Simulation summary

According to TASK, LaAlSeS [Pm] (-1.6% biaxial strain in the (001) plane) has a theoretical band gap of 0.83 eV.
At the BEEF-vdW level, the vanadium zirconium sulfide VZr2S6 [P-31m, trigonal] shows a DOS within ~0.4 eV of EF of 0.438 states/eV per atom, an electron spin polarization in an energy window around EF of 90.82 % and a maximum local spin moment of 1.085 Bohr magnetons.
At the rigid-ion Morse (force field) level, the strontium magnesium oxide Sr5MgO6 [C2/m, monoclinic] ((100)-plane biaxial strain: +3%) shows a strain energy of 10.62 meV/atom and a direction-averaged in-plane stress σip (positive for tension) of 3.464 GPa.
At the DFT (r2SCAN) level, Rh2Sn3Pb intermetallic [Fmm2, orthorhombic] (P = 3 GPa) shows a lattice constant a of 5.726 Å, a unit-cell parameter b of 9.201 Å, a c lattice constant of 9.032 Å, a mass density of 10.73 g/cm^3, an average nearest-neighbour interatomic distance of 2.786 Å and a minimum first-shell coordination distance d_min of Sn of 2.769 Å.
At the r2SCAN+rVV10 level, PtSnSeS2 [C2/m] shows a mass density of 6.169 g/cm^3, an average nearest-neighbour interatomic distance of 2.388 Å, a lattice constant a of 15.10 Å, a unit-cell parameter b of 3.640 Å, a c lattice constant of 9.597 Å and a β angle of the conventional unit cell of 111.1 deg.
According to DFT (r2SCAN), Mg2Hg4SeS5 [Cm] has an E_f of -0.68 eV per atom.
According to rVV10, the zirconium tungsten niobium nitride ZrWNb2N4 [P3m1, trigonal] has a theoretical band gap of 0.00 eV.
At the DFT (r2SCAN) level, Cu [Fm-3m] (+5.4% shear strain between [001] and [110]) shows a theoretical band gap of 0.00 eV. As measured, unstrained Cu (Fm-3m) has a band gap of 0 eV (a metal, no gap).
At the MACE-MPA-0 (machine-learned potential) level, the sodium titanium selenide NaTiSe2 [I-4m2, tetragonal] shows an E_f of -1.00 eV per atom.
According to DD-r2SCANH, LiNbO3-type MgTiO3 [R3c] (-1.5% uniaxial strain along [0001]) has a theoretical band gap of 5.61 eV. In the lab, unstrained MgTiO3 (geikielite, R-3) shows a band gap of 3.7 eV.
At the HISS level, ZnPbBi2 intermetallic [I-42d, tetragonal] shows a lowest zone-center optical phonon frequency (negative if imaginary) of 28.33 cm⁻¹.
At the DFT-PBEsol level, CoNiGe2Si2 [R-3m] shows a bulk resistivity at room temperature of 9.5 μΩ·cm.
At the DFT-PBEsol level, Be2SnSiP4 [I-4, tetragonal] shows a lowest zone-center optical phonon frequency (negative if imaginary) of 127.5 cm⁻¹.
At the RPA@r2SCAN level, the titanium manganese rhodium silicide TiMnRhSi [F-43m, cubic] shows an E_f of -0.73 eV per atom.
At the DFT (r2SCAN) level, the magnesium cadmium mercury selenide MgCd2HgSe4 [I-42m, tetragonal] ((001)-plane biaxial strain: +1.2%) (remark: without LO-TO splitting) shows a highest phonon wavenumber at q = 0 (without LO–TO splitting) of 275 cm⁻¹.
At the r2SCAN+rVV10 level, In2SSe2 [I4_1md, tetragonal] shows an E_f of -0.65 eV per atom.
According to DFT (LDA), ZrCuIn intermetallic [F-43m, cubic] (same cell size and shape as ZrAuIn) has a DOS within ~0.2 eV of EF of 0.200 states/eV per atom and a mean carrier speed at the Fermi energy of 2.524 10⁵ m/s.
At the PET-OMAD-S+D3(BJ) (machine-learned potential) level, ordered In0.25Ga0.75Sb [Amm2, orthorhombic] shows a bulk modulus K of 49 GPa.
At the r2SCAN+D3(BJ)-ATM level, LiNbO2 [P63/mmc] (remark: without LO-TO splitting) shows a highest phonon wavenumber at q = 0 (without LO–TO splitting) of 721 cm⁻¹.
At the hybrid DFT (HSE06) level, ordered In0.5Ga0.5Sb [P3m1, trigonal] shows a theoretical band gap of 0.00 eV. Experiment gives In0.5Ga0.5Sb (alloy, F-43m) a band gap of 0.34 eV.
At the WC level, NbCoNiAl intermetallic [F-43m, cubic] shows a DOS within ~0.2 eV of EF of 1.028 states/eV per atom, a mean carrier speed at the Fermi energy of 2.102 10⁵ m/s, an electron spin polarization in an energy window around EF of -21.75 % and a maximum local spin moment of 0.479 Bohr magnetons.
At the DFT-PBEsol level, Ga3AlPAs3 [Amm2] (+1.5% biaxial strain in the (001) plane) (remark: without LO-TO splitting) shows a highest phonon wavenumber at q = 0 (without LO–TO splitting) of 365 cm⁻¹.
At the DFT (r2SCAN) level, Rb2Li2TeSe [Imma, orthorhombic] (+1% axial strain in the [001] direction) shows a lattice constant a of 6.757 Å, a unit-cell parameter b of 6.795 Å, a c lattice constant of 15.62 Å, a mass density of 3.625 g/cm^3, an average nearest-neighbour interatomic distance of 2.997 Å and a minimum first-shell coordination distance d_min of Te of 2.897 Å.
According to DFT-PBEsol, Ba2LuPO6 [Fm-3m, cubic] has a bulk modulus K of 170 GPa.
At the DFT (r2SCAN) level, LaScPt2Zn intermetallic [I-4m2, tetragonal] ((001)-plane biaxial strain: -3%) shows a DOS within ~0.2 eV of EF of 0.624 states/eV per atom, a strain energy of 15.84 meV/atom and a direction-averaged in-plane stress σip (positive for tension) of -4.325 GPa.
At the r2SCAN+rVV10 level, Sc3RhNi2 intermetallic [P4/mmm, tetragonal] shows a mean atomic volume of 15.8 Å³/atom.
At the PET-OMAD-S (machine-learned potential) level, the zirconium vanadium boride ZrV2B6 [P6/mmm, hexagonal] shows a bulk modulus K of 240 GPa.
At the MACE-MPA-0 (machine-learned potential) level, Nb6As5P [P-62m, hexagonal] shows a second-order elastic constant C44 of 140.0 GPa, a VRH Poisson's ratio of 0.235, a polycrystalline longitudinal sound velocity of 6.272 km s⁻¹, a polycrystalline transverse sound velocity of 3.692 km s⁻¹ and a Debye characteristic temperature from elastic data of 472.2 K.
According to HSE06+D3, Al4Te3SeAt4 [P1, triclinic] (P = 0.5 GPa) (remark: without LO-TO splitting) has a highest phonon wavenumber at q = 0 (without LO–TO splitting) of 400 cm⁻¹.
According to MACE-MPA-0 (machine-learned potential), Ru2AlSi2 [P-3m1] has a lowest zone-center optical phonon frequency (negative if imaginary) of 132.7 cm⁻¹.
According to hybrid DFT (HSE06), Sn3Ge2C [I-4m2, tetragonal] (+2% axial strain in the [001] direction) has a mean atomic volume of 24.1 Å³/atom.
At the DFT (r2SCAN) level, Y4FeRuNi2 intermetallic [I4/mmm, tetragonal] ((110)-plane biaxial strain: -2.25%) shows a DOS within ~0.2 eV of EF of 0.382 states/eV per atom, a strain energy of 12.61 meV/atom and a direction-averaged in-plane stress σip (positive for tension) of -4.869 GPa.